Calculated properties

We ran r2SCAN+rVV10//rev-vdW-DF2 on Ni(Me-amd)2 adsorbed on Al/Ni-terminated NiAl(110) precovered with 12.2 Al per nm² (1.64 nm² cell, Me-amd: N,N'-dimethylacetamidinate) (remark: the same calculation in rev-vdW-DF2 missed its lab check on clean surfaces; the surface itself rearranges; an adsorbed state may be short-lived) and found that its E_ads (negative if bound) is -4.93 eV and its ΔE_ads relative to the clean surface (positive = weaker adsorption) is -1.48 eV.
When H loss from adsorbed HCOOH to give COOH* and H* on Mo(321) after preadsorption of 2.4 C5H5 per nm² (lateral cell area: 1.67 nm²) is calculated with harmonic transition-state theory on optB88-vdW//rev-vdW-DF2 (remark: the same calculation in rev-vdW-DF2 missed its lab check on clean surfaces' barriers; the layer has a lower arrangement that the search missed; the barrier may be far too high, as the path may not begin at the reactant's lowest pose), the log10 of the forward rate constant in s⁻¹ at 200 °C is 5.4, the log10 of the forward rate constant in s⁻¹ at 300 °C is 6.8, the log10 of the forward rate constant in s⁻¹ at 400 °C is 7.7 and the log10 of the reverse rate constant in s⁻¹ at 300 °C, per site at unit coverages is 4.2.
We ran HSE06 on the point defect Hg_{Ga} in zinc blende GaP (charge 0, spin 1/2, about Cs symmetry, nucleus: P with 4 Ga at 2.36 to 2.37 Å, 3.76 Å from the atom with the most spin, mean of 2 alike) (remark: probably depends on the cell's size; sensitive to the k-mesh) and found that its Voronoi spin population of the atom is 0.044 electrons, its local s-channel spin population (PAW-sphere projection) is 0.001 electrons and its PAW-sphere p spin population of the atom is 0.029 electrons.
We ran PBEsol on the band of the torsion of CH3 bonded to C (mixed with the Hf-N stretch of N bonded to two C and Hf; one mode per cell) at the reacting site before the step (O)2Hf(NEtMe)2* + H2O → (O)2Hf(NEtMe)(OH)* + HNEtMe (earlier: Hf(NEtMe)4 binds at O-H and loses NEtMe as HNEtMe, then the grafted group loses NEtMe as HNEtMe to another O-H) on amorphous SiO2 with a surface OH density of 4.1 nm⁻² (A_cell = 1.5 nm²) (remark: not checked against measurements; one small patch, and a learned potential made the glass; less sure, as it couples to atoms that were held; rough, from few k-points) and found that its IR intensity per cell summed over both in-plane directions is 46 km/mol.
When the reaction SiH3CH3* → SiH2CH3* + H* on Si-terminated Mo3Si(110) precovered with 3.7 N(CH3)2 per nm² (1.35 nm² cell) is calculated with rev-vdW-DF2 (remark: the layer rearranges into a higher form than its reference, and a lower one may exist; the search may have missed a lower arrangement of the layer), the TS Si···H distance (bond cleavage) is 2.44 Å, the ν_imag of the transition state (magnitude, slab frozen) is 232 1/cm, the Q_ads^TS (Bader, net) is -0.56 e and the zero-point energy correction to the forward activation energy is -0.08 eV.
We ran HSE06 on r2SCAN geometries on Ti_In substitutional defect at a 30° Shockley partial with In core in cubic InP (F-43m, no. 216) (Burgers vector 1/6⟨112⟩, line along ⟨110⟩, glide plane (111), core structure: glide set, with its core atoms paired along the line, one defect per 16.7 Å of line) (remark: not checked against measurements) and found that its stable q (core site, E_F 65% of the way from VBM to CBM) is 0.00 e, its ground-state charge of the defect in bulk material away from the dislocation, Fermi level 65% of the gap above the valence band edge is 0.00 e, its charge transition level ε(+1/0) at the dislocation core, relative to the bulk VBM is 0.86 eV and its bulk defect level (+1/0) above E_v is 0.59 eV.
When randomly distributed N interstitials in cubic CoSi (P213, no. 198) (12.0 per 100 host sites, ferromagnetic initial configuration) is calculated with PBEsol (remark: not fully relaxed), the typical N–N NN distance is 2.89 Å, the typical d_NN(N→Co) is 1.87 Å, the typical d_NN(N→Si) is 1.74 Å, the typical Co–Co NN distance is 2.62 Å, the typical d_NN(Co→Si) is 2.26 Å and the typical Si–Si NN distance is 2.63 Å.
We ran LAK on r2SCAN geometries on an O atom (bonded to 2 In and 2 Zn; 3.48 Å from the defect) at two interstitial H from a split H2 (charge 0; as one H on metal and a hydroxyl; the metals nearest to either H are Zn at 1.7 Å, In at 2.1 Å, In at 2.6 Å, In at 2.8 Å and In at 2.9 Å) in amorphous In-Zn-O with In:Zn = 2:1 (remark: such values missed their lab check; a learned potential made the glass) and found that its nuclear quadrupole coupling constant C_Q of ¹⁷O is 3.01 MHz.
When the point defect Tc_{Zr} in monoclinic ZrO2 (charge 0, spin 3/2, about C1 symmetry, nucleus: Tc with 6 O at 1.94 to 2.16 Å, part of the defect and with the most spin) is calculated with PBEsol on HSE06 geometries (remark: transition-metal guests' couplings missed their lab check; the orbital term is left out, and may be large), the isotropic ⁹⁹Tc hyperfine coupling a is -223 MHz and the ⁹⁹Tc dipolar hyperfine constant b (A∥ = a + 2b) is 8.90 MHz.
We ran r2SCAN+rVV10 on the band of the Si-H stretch of SiH bonded to three Si (one mode per cell) at the reacting site before the step Br* + H* → HBr(g) (at the two atoms of one dimer (Si-Br and Si-H)) on otherwise pristine 2×1-reconstructed silicon (001) surface (A_cell = 2.4 nm²) (remark: not checked against measurements) and found that its absolute IR intensity A per cell (E-field perpendicular to the surface) is 11 km/mol.
We ran LAK ΔSCF on r2SCAN geometries on a Zn atom (with a share of the trapped electrons; neighbours O at 2.00, 2.08 and 2.24 Å; nearest metal Zn at 2.44 Å; 1.53 Å from the defect) at an O vacancy (charge 0; the missing O was bonded to 3 Zn; nearest metals Zn at 1.5 Å, Zn at 1.7 Å, Zn at 1.7 Å, Zn at 2.9 Å and Zn at 3.2 Å) in amorphous In-Zn-O with In:Zn = 1:2 (remark: not checked against measurements; a learned potential made the glass) and found that its Zn 2p core-level binding energy shift relative to the Zn average in the defect-free film is 0.32 eV.
When the gas-phase reaction SiH(CH3)3 + CH3CH2OH → SiH(CH3)2(OCH2CH3) + CH4 is calculated with transition-state theory with Eckart tunneling on CCSD(T)//ωB97X-D3(BJ) (remark: the same calculation in ωB97M-V missed its lab check on rates), the log10 of the high-pressure-limit rate constant (cm³ molecule⁻¹ s⁻¹) at 100 °C is -39.1, the log10 of the high-pressure-limit rate constant (cm³ molecule⁻¹ s⁻¹) at 200 °C is -34.0, the log10 of the high-pressure-limit rate constant (cm³ molecule⁻¹ s⁻¹) at 300 °C is -30.6 and the log10 of the high-pressure-limit rate constant (cm³ molecule⁻¹ s⁻¹) at 400 °C is -28.2.
We ran r2SCAN on S on N's site next to a vacancy of N in wurtzite GaN (P63mc) (in its lowest form at each charge) (remark: not checked against measurements) and found that its lowest principal value of the force dipole tensor at defect charge q = 0 (positive when it dilates the crystal) is 4.0 eV, its intermediate eigenvalue of the elastic dipole tensor in charge state 0 (positive for lattice expansion) is 10.5 eV and its highest principal component of the elastic dipole tensor, P_max (charge state 0, positive for expansion of the host) is 26.0 eV.
When a free-standing (001) slab of monoclinic (P21/c) Hf0.5Zr0.5O2 with 6 cation layers (2×1 cell with Hf and Zr in alternating planes, unpassivated surfaces, 1 Mg replacing Hf and 1 O vacancy per 53-Å² cell, dopants in cation layer 2 counted from the side with the lower vacuum level before doping) is calculated with PBEsol on r2SCAN+rVV10 geometries (remark: not checked against measurements), the Mg substitution energy, rocksalt MgO consumed and monoclinic HfO2 produced is 0.720 eV per Mg and the doping-induced change in the work function difference between faces (initially higher vacuum-level face minus initially lower) is -0.42 eV.
When an O atom (bonded to H and C; donating an H bond to O) of intact adsorbed acetic acid on clean Cu2O(111) surface (adsorbed at an areal density of 0.81/nm²) is calculated with r2SCAN ΔSCF on r2SCAN+rVV10 geometries (remark: not checked against measurements; another termination may be more stable; the surface is metastable, as it has a lower form; includes a rearrangement of the slab; less sure, as electrons probably drifted into a level that the hole pulls down), the O 1s binding energy shift relative to O bonded to H and C in gas-phase AcOH is -1.56 eV and the final-state (screening) part of the O 1s shift relative to O bonded to H and C in gaseous AcOH is -2.23 eV.
We ran ωB97M-V/SMD//B3LYP-D4 on the second transition state in the aqueous cleavage of the Si-H bond of SiH(CH3)2-H (a cluster model of hydrogen-rich SiC or SiCO) by OH⁻ (3 further explicit waters, etchant at 1 mol/L, associative path; at this point: Si-H breaks) and found that its Wiberg index of the scissile Si–H bond to the leaving group is 0.22, its central Si atomic charge (IAO) is 1.31 e and its net atomic charge of the leaving H from IAO population analysis is -0.47 e.
We ran HSE06 on r2SCAN geometries on an O atom (bonded to 2 In and 1 Ga; 3.45 Å from the defect) at an O vacancy (charge +2; the missing O was bonded to 1 In and 2 Ga; nearest metals Ga at 2.2 Å, Ga at 2.3 Å, In at 2.5 Å, Ga at 2.8 Å and Ga at 3.6 Å) in amorphous In-Ga-O with In:Ga = 1:1 (remark: such values missed their lab check; a learned potential made the glass) and found that its nuclear quadrupole coupling constant C_Q of ¹⁷O is 4.76 MHz.
We ran HSE06 on r2SCAN+rVV10 geometries on an SnS-type monolayer of Sn2SSe (Sn and S above, Sn and Se below) (relaxed from a polar start) (remark: not checked against measurements) and found that its valence band maximum relative to the vacuum above, at 0.78 of the way from Γ to X is -4.870 eV and its vacuum-aligned CBM at fractional position 0.85 along Γ→Y (top-side vacuum reference) is -3.055 eV.
We ran PBEsol on r2SCAN+rVV10 geometries on a shorted FeCAP made of (001)-oriented Pca21 Hf0.5Zr0.5O2 and (111)-oriented, nitrogen-terminated TiN electrodes (8 cation planes thick, ordered alloy, rock-salt TiN strained to fit the film, abrupt single-domain model, polarization counted from cubic fluorite, with 1/2 O added and 1/2 H added for each outermost cation at its top interface, polarized toward the top interface) (remark: not checked against measurements; an electrode reconstructed; an electrode reconstructed in the reference capacitor; includes any change in the interface's reconstruction) and found that its ΔE (stoichiometric to hydroxylated interface, O2 and H2 references, 0 K, uncorrected) is -2.90 eV per OH added.
We ran G0W0@ωB97X-D3(BJ)//ωB97X-D3(BJ) on gaseous Mo(iPrCp)H2 (name: dihydrido(isopropylcyclopentadienyl)molybdenum) (remark: not checked against measurements) and found that its IE of occupied level 7, numbered from the top with degenerate levels merged is 9.8 eV, its IE of occupied level 8, numbered from the top with degenerate levels merged is 9.8 eV, its IE of occupied level 9, numbered from the top with degenerate levels merged is 10.3 eV, its IE of occupied level 10, numbered from the top with degenerate levels merged is 10.3 eV, its IE of occupied level 11, numbered from the top with degenerate levels merged is 10.8 eV and its IE of occupied level 12, numbered from the top with degenerate levels merged is 12.2 eV.
When Ni/Si-terminated NiSi(010) with S in a subsurface interstitial position (a, b, c labelled so that b < a < c, 1.7 S atoms per square nanometre, most stable site 2.15 to 4.3 Å beneath the surface) is calculated with BEEF-vdW on rescaled rev-vdW-DF2 geometries (remark: the same calculation in rev-vdW-DF2 missed its lab check on pure metals; metastable, as a structure with a displaced host atom lies over 1 eV lower), the reaction energy for H2S(g) → S(absorbed) + H2(g) (negative if exothermic) is 3.26 eV and the energy relative to adsorbed S is 5.03 eV.
When the gas-phase ligand exchange Ru(CH2CHCH2)2(cod) + SiH3N(CH3)2 → Ru(CH2CHCH2)(N(CH3)2)(cod) + SiH3CH2CHCH2 (cod: 1,5-cyclooctadiene) is calculated with transition-state theory with Eckart tunneling on PW6B95-D3(BJ)//ωB97X-D3(BJ) (remark: not checked against measurements; part of the path wasn't followed, so the barrier may be higher), the log10 of the high-pressure-limit rate constant (cm³ molecule⁻¹ s⁻¹) at 100 °C is -41.8, the log10 of the high-pressure-limit rate constant (cm³ molecule⁻¹ s⁻¹) at 200 °C is -36.5, the log10 of the high-pressure-limit rate constant (cm³ molecule⁻¹ s⁻¹) at 300 °C is -33.1 and the log10 of the high-pressure-limit rate constant (cm³ molecule⁻¹ s⁻¹) at 400 °C is -30.6.
When SiH4 adsorbed on Si-terminated NbSi2(10-12) precovered with 9.1 Cl per nm² (1.53 nm² cell) is calculated with optB88-vdW//rev-vdW-DF2 (remark: the same calculation in rev-vdW-DF2 missed its lab check on clean surfaces; the surface itself rearranges; an adsorbed state may be short-lived; the layer has a lower arrangement that the search missed; the search may have missed a lower arrangement of the layer; may include a further rebuilding of the surface), the E_ads (negative if bound) is -0.34 eV.
When a Zn atom (neighbours O at 1.86, 1.94 and 1.95 Å; nearest metal In at 2.90 Å; 2.14 Å from the defect) at an O vacancy with one H 2.7 Å away (charge 0; as H on metal; the missing O was bonded to 2 In and 1 Zn; the metals nearest to the vacant site are In at 1.7 Å, Zn at 2.1 Å, In at 2.2 Å, In at 3.1 Å and Zn at 3.7 Å) in amorphous In-Zn-O with In:Zn = 1:1 is calculated with HSE06 on r2SCAN geometries (remark: a learned potential made the glass; this form is never the stable one in HSE06), the l = 0 component of the spin population in the atom's PAW augmentation sphere is 0.006 electrons, the atomic p spin population (PAW sphere) is 0.015 electrons and the spin-up minus spin-down d occupation in the atom's PAW sphere is 0.013 electrons.
We ran r2SCAN on interstitial Cu at the threading screw (c-type) dislocation in hexagonal ZnO (P63mc, no. 186) ([0001] Burgers vector, [0001] line, energetically preferred core among those found, defect–defect distance along the line 10.4 Å) and found that its distance between copper and its closest atom in the bulk, charge +1 is 1.80 Å and its q_Löwdin(Cu), bulk, defect charge +1 is 0.62 e.
We ran r2SCAN on a Zn atom (bonded to 4 O; 3.84 Å from the defect) at an O vacancy (charge +2; the missing O was bonded to 1 In, 1 Ga and 2 Zn; nearest metals Zn at 2.2 Å, Zn at 2.4 Å, Ga at 2.5 Å, In at 2.6 Å and Ga at 3.5 Å) in amorphous InGaZnO4 (a-InGaZnO4) (remark: such values missed their lab check; a learned potential made the glass) and found that its electric quadrupole interaction constant C_Q(⁶⁷Zn) is -21.0 MHz and its η_Q is 0.72.
We ran HSE06 on Bi substituting for Al in α-Al2O3 (R-3c, no. 167) (charge +1, spin 1/2, about C3 symmetry, nucleus: O with 3 Al at 1.84 to 1.98 Å and 1 Bi at 2.08 Å, 2.08 Å from the atom with the most spin, mean of 3 alike) (remark: the sign means little, as η is near 1) and found that its e²qQ/h for ¹⁷O is 2.74 MHz and its quadrupolar asymmetry parameter η_Q is 0.90.
We ran r2SCAN+rVV10//rev-vdW-DF2 on the reaction 7/4 TiI4(g) + 4 Si2Cl6(g) → TiSi(s) + 3/4 TiCl4(g) + 7 SiCl3I(g) (remark: this method missed its lab check, putting depositions too far uphill) and found that its ΔE_elec of reaction is 0.41 eV, its Gibbs reaction energy at 200 °C, all gases at 1 bar each is -1.01 eV, its Gibbs reaction energy at 300 °C, all gases at 1 bar each is -1.27 eV and its Gibbs reaction energy at 400 °C, all gases at 1 bar each is -1.53 eV.
When an O atom (bonded to 4 In at 2.08 to 2.38 Å) in amorphous In2O3 (a-In2O3) (defect-free, melt-quenched sample 5) is calculated with r2SCAN (remark: such values missed their lab check; a learned potential made the glass), the nuclear quadrupole coupling constant C_Q of ¹⁷O is 1.86 MHz and the η_Q is 0.50.
When CH3NCH2 adsorbed on θ-CuAl2(101) (Al/Cu-terminated) is calculated with r2SCAN+rVV10//rev-vdW-DF2 (remark: the same calculation in rev-vdW-DF2 missed its lab check), the E_ads (negative if bound) is -1.78 eV and the ΔE_form with CH4, NH3 and H2 gases as the energy reference is 1.71 eV.
When the (V_{Ga}–S_{O}) defect complex in monoclinic Ga2O3 (CN(Ga site) = 4 O at 1.84 Å on average, CN(O site) = 3 Ga at 1.91 Å on average, total moment 0 μ_B in the -1 charge state and 1 μ_B in the -2 charge state, using the metastable structure of the -1 charge state) is calculated with HISS (remark: the same atoms are lower as another defect; a lower electronic state was found; one charge is never the lowest (negative U); such values missed their lab check), the vertical optical ionization energy, electron to the conduction band, initial charge state -2 is 4.79 eV.
When the reaction Rh(CH2CHCHCH2)(Cp)* → Rh(CH2CHCHCH2)* + (Cp)* on Rh(211) precovered with 7.9 NH per nm² (lateral cell area: 1.78 nm²) is calculated with r2SCAN+rVV10//rev-vdW-DF2 (remark: the same calculation in rev-vdW-DF2 missed its lab check on clean surfaces' barriers; the slab's lower magnetic state isn't used), the intrinsic activation energy of the surface step, from the adsorbed reactant is 0.10 eV and the transition-state level on the energy profile, with the gas-phase reactant as zero is -1.09 eV.